DFT results

* Ti2RhPt (space group P4/mmm): HSE06 electronic density of states near the Fermi level (within about 0.4 eV) 0.781 states/eV per atom